First-principles data

crystal & symmetry & functional & unit-cell edge length a [Å] & b lattice parameter [Å] & cell parameter along the c axis [Å] & ρ$_{calc}$ [g/cm³] & average nearest-neighbor distance [Å] \\
\hline
TiMoN & Pmn21 & r2SCAN & 2.948 & 5.192 & 4.703 & 7.282 & 2.062 \\